Calculated properties

We ran r²SCAN on MgSc4Zr (space group P4/mmm, No. 123) and found that its lattice constant a is 3.245 Å and its lattice constant c is 13.73 Å.
When AlB5N6 (space group C2) is calculated with HSE06, the lattice constant a is 8.314 Å, the lattice constant b is 3.742 Å, the lattice constant c is 5.281 Å, the density is 3.511 g/cm³, the mean distance to the nearest neighbour is 1.583 Å and the β of the conventional cell is 108.1 °.
When Pd2Au8Ag (space group C2/m, No. 12) is calculated with r²SCAN, the lattice constant a is 14.66 Å, the lattice constant b is 4.096 Å, the lattice constant c is 6.480 Å, the density is 16.82 g/cm³, the mean distance to the nearest neighbour is 2.852 Å and the β of the conventional cell is 105.8 °.
We ran r²SCAN on Co2RuPdCu3 (space group Fmm2, No. 42) and found that its lattice constant a is 3.714 Å, its lattice constant b is 3.710 Å, its lattice constant c is 24.91 Å, its density is 9.988 g/cm³, its mean distance to the nearest neighbour is 2.541 Å and its mean distance from Pd to its 12 nearest neighbours is 2.635 Å.
We ran r²SCAN on a Co substitutional on Si (Co_Si) in SnSiGe2 (space group Amm2, No. 38) (1 out of 8) and found that its lattice constant a is 4.119 Å, its lattice constant b is 8.238 Å, its lattice constant c is 11.58 Å, its mean distance from the doped site to its 4 nearest neighbours is 2.331 Å and its change in volume per atom is -1.198 %.
In the lab, Au3Cu (Pm-3m) shows a = 3.98 Å (cubic, ordered). We ran r²SCAN on Au3Cu (space group Pm-3m) and found that its lattice constant a is 4.011 Å, its density is 16.84 g/cm³, its mean distance to the nearest neighbour is 2.837 Å and its mean distance from Cu to its 12 nearest neighbours is 2.837 Å.
When Zr substituting for Bi in YTl2BiS4 (space group P2/m) (1 in 4) is calculated with r²SCAN, the lattice constant a is 6.943 Å, the lattice constant b is 4.007 Å, the lattice constant c is 7.944 Å, the mean distance from the doped site to its 6 nearest neighbours is 2.606 Å and the change in volume per atom is -1.293 %.
When a Se substitutional on Mg (Se_Mg) in wurtzite-derived MgGeN2 (1 out of 8) is calculated with HSE06, the lattice constant a is 5.517 Å, the lattice constant b is 6.680 Å, the lattice constant c is 5.196 Å and the change in volume per atom is 2.306 %.